{"compound": "Al2K3Sb3", "space_group": "Cmcm", "method": "r2SCAN+rVV10", "minimum Al–Sb interatomic distance [Å]": 2.65, "minimum K–Sb interatomic distance [Å]": 3.41}
{"compound": "NbV2Sn", "space_group": "P4/mmm", "method": "r2SCAN", "volume [Å^3/atom]": 17.0}
{"compound": "LaNiOs", "space_group": "Imma", "method": "r2SCAN", "bare conduction-electron plasma energy E_p [eV]": 3.99, "smallest principal Drude plasma energy ħω_p [eV]": 2.95, "lowest-energy plasmon [eV]": 13.22, "total solar absorptance of an opaque surface [%]": 40, "visible light transmission (VLT) through a 10 nm film [%]": 18, "hyperbolic bandwidth [eV]": 0.00}
{"compound": "Cl3KMn", "space_group": "Pnma", "method": "r2SCAN+U", "minimum Mn–Cl interatomic distance [Å]": 2.54, "minimum K–Cl interatomic distance [Å]": 3.14}
{"compound": "ZrSeS", "space_group": "Pmn21", "method": "r2SCAN+rVV10", "m_e*[010] [m_0]": 0.36, "electron m* (∥ a) [m_0]": 0.74}
{"compound": "Ba2Cu3As4", "space_group": "Ibam", "method": "r2SCAN", "Ba 5d PDOS at E_F (states/eV/Ba atom)": 0.12, "Cu 3d PDOS at E_F (states/eV/Cu atom)": 0.17, "As 4s PDOS at E_F (states/eV/As atom)": 0.019, "As 4p PDOS at E_F (states/eV/As atom)": 0.40}
{"compound": "CaCuSi2Zn", "space_group": "I-4m2", "method": "r2SCAN", "absorptive part of the interband relative permittivity at 3 eV": 19, "absorptive part of the interband relative permittivity at 5 eV": 7.4}
{"compound": "Mn8MoNb3", "space_group": "P1", "method": "r2SCAN", "mean Nb Bader volume [Å³]": 15.9, "mean Mo Bader volume [Å³]": 17.9, "mean Mn Bader volume [Å³]": 13.4}
{"compound": "Ba4Cl2PSb", "space_group": "P2/m", "method": "HSE06", "calculated energy gap [eV]": 1.34}
{"compound": "Al3Hf2Mg", "space_group": "P63/mmc", "method": "r2SCAN", "remark": "metallic, and in good metals electrons carry most of the heat", "Pugh ratio (K/G)": 1.38, "v_l [km s⁻¹]": 5.55, "transverse speed of sound [km s⁻¹]": 3.37, "average elastic wave velocity v_m [km s⁻¹]": 3.72, "Debye temperature θ_D [K]": 423, "lower limit of lattice thermal conductivity [W/(m K)]": 1.0}
{"compound": "Cu9Ga2Y", "space_group": "I41/amd", "method": "r2SCAN", "4p-projected electron count per Ga site in the occupied bands": 2.9, "gallium 4p band centre (filled states only, Fermi level at zero) [eV]": -3.75}
{"compound": "As2Cs3Cu2K", "space_group": "Pm", "method": "r2SCAN+rVV10", "V_zz(K) [×10²¹ V/m²]": 0.55, "K-site field-gradient asymmetry parameter": 0.17, "magnitude of the K quadrupole coupling constant [MHz]": 0.795, "maximum potassium nuclear quadrupole resonance (NQR) frequency [MHz]": 0.399, "V_zz(Cu) [×10²¹ V/m²]": -9.50, "Cu-site field-gradient asymmetry parameter": 0.11}